{"compound": "CaYRhPt", "space_group": "P4mm", "method": "DFT-r2SCAN", "G-modulus [GPa]": 34.2, "Young's modulus E [GPa]": 90.8, "Poisson's coefficient ν": 0.33, "density ρ [g cm⁻³]": 8.64, "B [GPa]": 87.8, "A_U": 0.44}
{"compound": "HfZrTiAl", "space_group": "I-4m2", "method": "DFT-r2SCAN", "mean atomic volume [Å³ per atom]": 19}
{"compound": "PbTcO3", "space_group": "Fd-3m", "method": "DFT-r2SCAN", "Fermi-level density of states [per eV per atom]": 0.20}
{"compound": "Ba3Cu3Ga8", "space_group": "Immm", "method": "DFT-r2SCAN", "spectral width of the indefinite-permittivity range [eV]": 0.00, "mean imaginary part of the interband dielectric function from 800 to 2500 nm": 34}
{"compound": "Ti9W4Co", "space_group": "P63/mmc", "method": "DFT-r2SCAN", "magnetic moment per atom [μB/atom]": 0.0}
{"compound": "La4Ni3Pt", "space_group": "Pmm2", "method": "DFT-r2SCAN", "resistivity–mean free path product along the worst axis [×10⁻¹⁶ Ω m²]": 21.2}
{"compound": "HgCdO2", "space_group": "C2/m", "method": "DFT-r2SCAN", "mean Hg Bader volume [Å3]": 23.4, "mean Cd Bader volume [Å3]": 14.4, "mean O Bader volume [Å3]": 13.5}
{"compound": "La2Ni3PdSn4", "space_group": "P-4m2", "method": "DFT-r2SCAN", "CIELAB lightness L*": 73, "redness (a*)": 2, "CIELAB b* (+ yellow, − blue)": 6, "CIELAB chroma C*": 7}
{"compound": "Zn3PI3", "space_group": "Pm", "method": "r²SCAN+rVV10", "shortest Zn–P distance [angstrom]": 2.29, "shortest Zn–I distance [angstrom]": 2.61}
{"compound": "ordered BaSn0.5Ge1.5", "space_group": "Fmmm", "method": "DFT-r2SCAN", "absorption cross section per unit volume of a small sphere in water from 400 to 700 nm [μm²/μm³]": 14, "absorption cross section per unit volume of a small sphere in water from 700 to 1350 nm [μm²/μm³]": 11}
{"compound": "beta-Al2TiO5", "space_group": "Cmcm", "method": "DFT-r2SCAN", "density of states effective mass for electrons [m₀]": 2.9, "N_C (300 K) [cm⁻³]": 1.3e+20, "energy offset of the second conduction band from the first [eV]": 0.00, "m_h [m₀]": 1.2, "m_dh* [m₀]": 1.3, "VB effective density of states at room temperature [cm⁻³]": 3.7e+19}
{"compound": "Ba2ZnBi2", "space_group": "Ibam", "method": "r²SCAN+rVV10", "E_hull [meV atom⁻¹]": 0.0, "crystal binding energy relative to isolated atoms [eV per atom]": 3.18, "density ρ [g cm⁻³]": 6.76, "formation energy with SOC [eV per atom]": -0.923}